Compound	Functional	Remark	Result
single zinc adatom at the B-type step edge, with its triangular microfacet, on titanium (0001)	GGA-PBEsol	the same calculation in r2SCAN+rVV10 missed its lab check on barriers	hop barrier on the terrace at the top of the step 0.128 eV; barrier to adatom hopping along the ascending step edge, on the lower terrace side 0.214 eV; downhill exchange barrier at the step, from the upper edge 0.300 eV; ES barrier for descent by exchange, E_saddle(step) − E_saddle(terrace) 0.210 eV
isolated Ru adatom at a close-packed step edge of Ag(100)	GGA-PBEsol	the same calculation in r2SCAN+rVV10 missed its lab check on barriers; the adatom is metastable, as it's lower once it enters or rearranges the surface	hop barrier on the terrace at the top of the step 0.994 eV; barrier to adatom hopping along the ascending step edge, on the lower terrace side 0.556 eV; activation energy for hopping down over the step edge, starting at the upper edge 1.347 eV; Schwoebel barrier for hopping over the step edge (descent saddle less terrace saddle) 0.419 eV; downhill exchange barrier at the step, from the upper edge 0.292 eV; ES barrier for descent by exchange, E_saddle(step) − E_saddle(terrace) -0.636 eV
a single Al adatom at a B step (with a triangular microfacet) of Zn(0001)	GGA-PBEsol	the same calculation in r2SCAN+rVV10 missed its lab check on barriers; the adatom is metastable, as it's lower once it enters or rearranges the surface; probably depends on the cell's size	hop barrier on the terrace at the top of the step 0.005 eV; Schwoebel barrier for hopping over the step edge (descent saddle less terrace saddle) 0.240 eV
Fe monomer at an A step (square microfacet) on Rh(111)	r2SCAN+rVV10	this method missed its lab check on barriers; the slab's magnetism may be an artefact	hop barrier on the terrace at the top of the step 0.197 eV; barrier to adatom hopping along the ascending step edge, on the lower terrace side 0.525 eV; activation energy for hopping down over the step edge, starting at the upper edge 0.554 eV; Schwoebel barrier for hopping over the step edge (descent saddle less terrace saddle) 0.567 eV; downhill exchange barrier at the step, from the upper edge 0.436 eV; ES barrier for descent by exchange, E_saddle(step) − E_saddle(terrace) 0.449 eV
a single Ru adatom at an A step (with a square microfacet) of Mg(0001)	GGA-PBEsol	the same calculation in r2SCAN+rVV10 missed its lab check on barriers; the adatom is metastable, as it's lower once it enters or rearranges the surface; it may sink or react before it hops	hop barrier on the terrace at the top of the step 0.074 eV; barrier to adatom hopping along the ascending step edge, on the lower terrace side 0.818 eV
single titanium adatom at the B-type step edge, with its triangular microfacet, on cobalt (0001)	RPBE	the same calculation in r2SCAN+rVV10 missed its lab check on barriers; the search for paths was incomplete	hop barrier on the terrace at the top of the step 0.161 eV; barrier to adatom hopping along the ascending step edge, on the lower terrace side 0.101 eV; downhill exchange barrier at the step, from the upper edge 0.373 eV; ES barrier for descent by exchange, E_saddle(step) − E_saddle(terrace) 0.369 eV
Ta monomer at an A step (square microfacet) on Pd(111)	RPBE	the same calculation in r2SCAN+rVV10 missed its lab check on barriers; the adatom is metastable, as it's lower once it enters or rearranges the surface; the slab's magnetism may be an artefact	hop barrier on the terrace at the top of the step 0.167 eV; barrier to adatom hopping along the ascending step edge, on the lower terrace side 0.829 eV; activation energy for hopping down over the step edge, starting at the upper edge 1.751 eV; Schwoebel barrier for hopping over the step edge (descent saddle less terrace saddle) 1.584 eV; downhill exchange barrier at the step, from the upper edge 0.319 eV; ES barrier for descent by exchange, E_saddle(step) − E_saddle(terrace) 0.152 eV
a single Bi adatom at a B step (with a triangular microfacet) of Ru(0001)	RPBE	the same calculation in r2SCAN+rVV10 missed its lab check on barriers	hop barrier on the terrace at the top of the step 0.159 eV; barrier to adatom hopping along the ascending step edge, on the lower terrace side 0.399 eV; activation energy for hopping down over the step edge, starting at the upper edge 0.593 eV; Schwoebel barrier for hopping over the step edge (descent saddle less terrace saddle) 0.492 eV; downhill exchange barrier at the step, from the upper edge 1.050 eV; ES barrier for descent by exchange, E_saddle(step) − E_saddle(terrace) 0.949 eV